Computed values

Formula & Space group & System & Functional & Remark & Result \\
\hline
gas-phase ligand-exchange reaction SiCl(CH$_3$)$_3$ + BH$_3$ → SiHCl(CH$_3$)$_2$ + BH$_2$CH$_3$ & - & - & PW6B95-D3(BJ)//ωB97X-D3(BJ) & not checked against measurements & reaction enthalpy at 298 K -6.6 kJ/mol \\
sapphire (aluminum(III) oxide) & - & In dopant on an Al site (In$_\text{Al}$) & r2SCAN with HSE06 band edges & a further charge may be stable & highest stable charge 0.00 e; lowest stable charge -2 e \\
the gas-phase dissociative ionization e⁻ + Ir(EtCp)(cod) → Ir(EtCp) + cod⁺ + 2 e⁻ & - & cod: 1,5-cyclooctadiene & B2GP-PLYP-D3(BJ)//ωB97X-D3(BJ) & not checked against measurements & thermochemical threshold energy at 0 K 14.19 eV \\
cubic RuAl (ruthenium monoaluminide) & Pm$\bar{3}$m & free-standing (110) slab, 1.9 nm thick,, 9 atomic layers thick, top surface covered by an ordered oxygen overlayer at 7.9 atoms nm⁻² & PBEsol on rescaled r2SCAN geometries & functionals differ widely on its moments & largest atomic magnetic moment 0.00 μB \\
Sr$_2$TiO$_4$ member of the Ruddlesden-Popper homologous series & - & (001) film at +3% biaxial strain, space group Aea2, the ideal Ruddlesden-Popper cell's axes a ≤ b & DFT-LDA & not checked against measurements; functionals give different space groups; the cell is polar, so this may be a frozen ferroelectric's response & ionic polarization from formal charges 13.8 μC/cm² \\
isolated Ca atom on a suspended pristine 1H-WSe$_2$ monolayer & - & - & RPBE on r2SCAN+rVV10 geometries & the same calculation in r2SCAN+rVV10 missed its lab check & binding energy (at its deepest site, against the free atom, positive if bound) 0.06 eV; energy relative to the free atom (at the transition state for passing through) 4.59 eV \\
substitutional Ta on the W site next to S vacancy in freestanding 2H-WS$_2$ monolayer & - & - & rev-vdW-DF2 & not checked against measurements & formation energy when neutral (from bcc Ta, bcc W and α-S) 2.49 eV \\
gas-phase reaction SiF3(hmds) → SiF3 + hmds & - & hmds: bis(trimethylsilyl)amido & a collision-limit estimate on r2SCAN-D4//PBE0-D3(BJ) & not checked against measurements & log10 of an upper bound on the high-pressure rate constant in s⁻¹ (200 °C) -33.0; log10 of an upper bound on the high-pressure rate constant in s⁻¹ (300 °C) -23.6; log10 of an upper bound on the high-pressure rate constant in s⁻¹ (400 °C) -17.1 \\
polar orthorhombic (Pca21) Hf$_{0.5}$Zr$_{0.5}$O$_2$ with Al on 3.12% of the cation sites and F on 1.56% of the anion sites & - & fully relaxed, single Zr$_{16}$Hf$_{15}$AlO$_{63}$F SQS & r2SCAN+rVV10 & - & effective coordination number of O 3.4; mean bond length of O 2.127 Å; effective coordination number of F 1.8; mean bond length of F 2.068 Å \\
Si(100)-2×1 surface saturated with H–Si–Si–OH dimers, all oriented the same way within a row & - & Hf atom (in Cl2Hf; bonded to 2 Cl, and to 2 O of the surface) of the adsorbed product of the step O-H* + O-HfCl3* → (O)2HfCl2* + HCl (earlier: HfCl4 binds at O-H and loses Cl as HCl), surface coverage 0.85 nm⁻² & HSE06 ΔSCF on r2SCAN+rVV10 geometries & not checked against measurements; the product may have lower forms; less sure, as electrons probably drifted into a level that the hole pulls down; less sure for a transition metal in a compound & core-level Hf 4f7/2 binding-energy shift (relative to Hf bonded to 4 Cl in gaseous HfCl4) -2.72 eV \\
a-InGaZnO (In:Ga:Zn = 10:1:1) & - & O atom (bonded to 2 In and 1 Zn; 3.32 Å from the defect) at an O vacancy (charge +2; the missing O was bonded to 2 In and 1 Ga; nearest metals In at 2.0 Å, In at 2.2 Å, Ga at 2.3 Å, In at 3.6 Å and Zn at 3.8 Å) & r²SCAN & such values missed their lab check; a learned potential made the glass; includes a lasting rearrangement of the glass & quadrupole coupling C_Q of ¹⁷O 5.29 MHz; field-gradient asymmetry η 0.60 \\
bilayer BN (0° twist, sliding from Ab Bc to Ab Ca) & - & strain: -1% biaxial, stacking order: bottom → top, anions: uppercase & DFT-LDA & the same calculation in r2SCAN+rVV10 missed its lab check & width of a shear domain wall (Frenkel-Kontorova model) 6.64 nm \\
[MoO$_2$(C$_9$H$_6$NO)(OH)(H$_2$O)] in water & - & octahedral, singlet, ligand bound by 1 phenolic O and 1 ring N; ligand, in any protonation state: 8-hydroxyquinolinate & B3LYP-D4/C-PCM with 12 explicit outer waters & - & number of hydrogen bonds accepted from the outer waters 2 \\
rhombohedral Bi2Te3 & R-3m & interstitial Cr, with the pure elements as reservoirs & HSE & a lower state may be missing; a hybrid suits this metal reservoir poorly; not checked against measurements & formation energy with Fermi level in mid gap -0.06 eV; most stable charge with Fermi level in mid gap 2 e; formation energy with Fermi level at valence band top (charge +2) -0.90 eV; formation energy with Fermi level at valence band top (charge +1) -0.44 eV \\
subsurface C migration toward the (100) surface of Rh & - & 1.7 carbon atoms per square nanometer, reaching the best surface site from the best buried site no deeper than 2.15 Å & BEEF-vdW + harmonic transition-state theory on rescaled rev-vdW-DF2 geometries and vibrations & - & log10 of the rate constant in s⁻¹ (200 °C) 7.5; log10 of the rate constant in s⁻¹ (300 °C) 8.5; log10 of the rate constant in s⁻¹ (400 °C) 9.2 \\
4H-SiC (P63mc) with P on 1.56% of the C sites (7.6×10²⁰ cm⁻³) & - & periodic array of neutral dopants, site beside 4 Si (hexagonal), at the undoped r2SCAN lattice, site symmetry 3m, no spin-orbit coupling & r²SCAN & not checked against measurements; another form is close in energy, and other methods may prefer it & Fermi level above the conduction band edge 0.301 eV \\
Co(NO) adsorbed on Co/Si-terminated CoSi(100) & - & - & rev-vdW-DF2 & - & shortest bond from adsorbate Co to surface Si 2.18 Å; shortest bond from adsorbate Co to surface Co 2.37 Å; shortest bond from adsorbate N to surface Co 1.80 Å; Co-N bond length within the adsorbate 1.78 Å; N-O bond length within the adsorbate 1.20 Å \\
C diffusion toward the bulk at the Pd(100) surface & - & C coverage 1.6 × 10¹⁴ cm⁻², on-surface → subsurface (to 2.15 Å depth), lowest-energy site for each & BEEF-vdW on rescaled rev-vdW-DF2 geometries & - & overall barrier (without zero-point energy) 1.17 eV \\
TiN(100) surface carrying 11.2 adsorbed hydrogen atoms per nm², with no adsorbates beforehand & - & 0.71 nm² slab cell & rev-vdW-DF2//r2SCAN+rVV10 & a rebuilt layer, which a real surface needn't reach & work function 2.88 eV; change in work function from the unmodified surface -0.31 eV \\
a-InGaZnO (In:Ga:Zn = 2:1:1) & - & Ga atom (bonded to 4 O at 1.79 to 1.90 Å), melt-quench model no. 5, without defects & r²SCAN & such values missed their lab check; a learned potential made the glass & quadrupole coupling C_Q of ⁷¹Ga 16.4 MHz; field-gradient asymmetry η 0.42 \\
SeOCl + O⁺ + 2e⁻ channel in the electron ionization of gas-phase SeO$_2$Cl & - & - & PBE0-D3(BJ)//ωB97X-D3(BJ) & not checked against measurements & thermochemical threshold energy at 0 K 16.21 eV \\
threefold-coordinated Si defect (bonded to three Si) to which H is added, near the interface of SiO$_2$ on (001)-oriented Si & - & d$_{int}$ = 0.8 Å (in Si, from interface #2) & HSE & one site in one model; a lower structure may be missing; this method missed its lab check & binding energy (positive if bound) relative to interstitial H 7.1 Å into the Si (Fermi level at the VBM of Si) 2.01 eV; binding energy (positive if bound) relative to interstitial H 7.1 Å into the Si (Fermi level at mid-gap of Si) 2.57 eV; binding energy (positive if bound) relative to interstitial H 7.1 Å into the Si (Fermi level at the CBM of Si) 2.17 eV \\
amorphous SiO$_2$ film between (111)-oriented platinum electrodes & - & O atom (bonded to 2 Si at 1.61 Å with an angle of 144°; 5.1 Å into the amorphous SiO2 from the electrode's outer plane) in a stack & r2SCAN ΔSCF & atoms' shifts narrowly missed their lab check; one small model of the interface; the stack has a lower, rebuilt form; the oxide's binding energies are probably too high & core-level O 1s binding energy (from the Fermi level, calibrated to one measured line) 532.26 eV \\
cubic Al (aluminium) & Fm$\bar{3}$m & (111) cleavage through a layer of substitutional Mn on Al sites, 3.63 Mn atoms/nm² (1 per 4 primitive surface cells), charge-neutral supercell, cleaved between atomic layers 2.30 Å apart & RPBE on rescaled r2SCAN geometries & not checked against measurements & relaxed work of separation (both faces together) 1.635 J/m² \\